First-principles data

amorphous indium gallium zinc oxide with an atomic ratio of In:Ga:Zn = 10:1:1, In atom (bonded to 5 O; 2.63 Å from the defect) at interstitial H (charge +1; as a hydroxyl; nearest metals Zn at 2.2 Å, In at 2.5 Å, In at 2.6 Å, In at 2.7 Å and In at 2.9 Å) by HSE06 on r²SCAN geometries (remark: such values missed their lab check, which had only other elements; a learned potential made the glass) -> ¹¹⁵In C_Q -254 MHz
bare anatase TiO2(101), surface Ti atom (bonded to 5 O, and to Cl of the adsorbate; 0.7 Å below the adsorbate-free surface's top heavy atom) beside intact adsorbed MoO2Cl2, coverage 0.86 per nm² by r²SCAN on r²SCAN+rVV10 geometries (remark: partly dissociated, with a bond stretched by over 18%) -> Ti Bader charge (ground state) 2.30 e, Bader charge of Ti with the core hole (hole charge included) 2.07 e
the gas-phase ion-pair formation e⁻ + CrO(OH) → Cr(OH)⁺ + O⁻ + e⁻ by r²SCAN-D4//ωB97X-D3(BJ) (remark: not checked against measurements) -> thermochemical threshold at 0 K 11.97 eV
elemental silicon (Si) in Fd-3m, ordered alloy with Sb substituting for 1 of 16 Si atoms, neutral Si15Sb supercell, space group F-43m, (111)[11-2] shear, all other stress components relaxed by DFT-r2SCAN -> relative change in shear-plane spacing at 42% shear strain -1.4 %, relative change in shear-plane spacing at 44.2% shear strain -1.8 %, relative change in shear-plane spacing at 45.5% shear strain -2.0 %, relative change in shear-plane spacing at 47.2% shear strain -2.5 %, relative change in shear-plane spacing at 49% shear strain -3.1 %
bare W(110), reaction [C5H14NSi]* + AlMe2(OiPr) → Me* + [C5H14NSi]AlMe(OiPr)* (AlMe2(OiPr) = isopropoxodimethylaluminium) at a full inhibitor layer of (dimethylamino)trimethylsilane (bound by SiMe3(NMe2) → SiC5H14N* + ½ H2; 2.0 per nm²), 1.48 nm² cell by rev-vdW-DF2//r²SCAN+rVV10 (remark: not checked against measurements; other bonds change too) -> adsorbed-product state energy with respect to the isolated reactants -0.23 eV
CuZr2S4 in Fd-3m, r2SCAN structure by r²SCAN + spin-orbit coupling -> ρ₀λ figure of merit in the constant-mean-free-path approximation 22.1 ×10⁻¹⁶ Ω m²
transition state of the gas-phase oxidative addition Ru(dmbd)(CO)2 + NH3 → RuH(dmbd)(NH2)(CO)2, singlet path; dmbd: 2,3-dimethylbutadiene by ωB97X-D3(BJ) -> N-H distance (breaking bond) 1.67 Å, Mayer bond order of the breaking N–H bond 0.30, r_Ru–N (forming bond) 2.15 Å, Ru–N Mayer bond order (forming bond) 0.63, r_Ru–H (forming bond) 1.61 Å, Ru–H Mayer bond order (forming bond) 0.58
an isolated pair of neutral Al and Ba atoms, lowest electronic state found, classical scattering by the repulsive part of the potential, Ba striking Al at rest, by laboratory energy by scalar-relativistic r²SCAN (remark: not checked against measurements) -> elastic stopping cross section at 609 eV 768 eV Å², elastic stopping cross section at 1827 eV 1270 eV Å², elastic stopping cross section at 6090 eV 2070 eV Å², elastic stopping cross section at 18269 eV 2930 eV Å²
rutile TiO2 with 2 Ti replaced by Sc and 1 oxygen vacancy in a supercell of 8 formula units, epitaxial (001) film at -2% biaxial strain, lowest in energy of the configurations tested, Imm2, referred to ideal rutile axes, a ≤ b, mechanically clamped monodomain at 0 K by DFT (LDA) (remark: the same calculation in r2SCAN+rVV10 missed its lab check; undoped rutile TiO2 comes out much too soft) -> smallest principal value of the zero-frequency dielectric tensor 25.0, principal static dielectric constant ε_2 (ε_1 ≤ ε_2 ≤ ε_3) 41.2, static dielectric constant ε_s (largest principal component) 46.7
reaction Rh(acac)3* → Rh(CH3C(O)CHC(CH2)O)(acac)2* + H* on Rh(111) precovered with 23.5 B per nm², 1.57 nm² cell, acac: acetylacetonate by rev-vdW-DF2 (remark: the layer has a lower arrangement that the search missed; the surface itself rearranges; the search may have missed a lower arrangement of the layer) -> carbon-hydrogen distance in the activated complex (bond being broken) 1.64 Å, magnitude of the imaginary frequency at the transition state in the rigid-slab approximation 719 1/cm, net atomic Bader charges summed over the adsorbate in the transition state -0.55 e, zero-point energy correction to the forward activation energy -0.18 eV
an isolated pair of neutral Mg and Ag atoms, lowest electronic state found, relative to the separate atoms by scalar-relativistic MP2 (remark: not checked against measurements) -> V(r = 0.5 Å) 1087.1 eV, V(r = 0.6 Å) 618.8 eV, V(r = 0.7 Å) 374.4 eV, V(r = 0.8 Å) 236.9 eV, V(r = 0.9 Å) 153.5 eV, V(r = 1 Å) 98.61 eV
AlN (wurtzite), Mg content 8.33% and Hf content 8.33% of cation sites, (0001) epitaxial film, -3% biaxial strain, alloy modeled by one Al40Mg4Hf4N48 SQS by DFT-r2SCAN (remark: not checked against measurements) -> open-circuit longitudinal sound velocity along the c axis 9.77 km s⁻¹